r²SCAN+D3(BJ)-ATM predicts that ScZrSnC in P-6m2 has a ΔE_f of -0.9 eV/atom.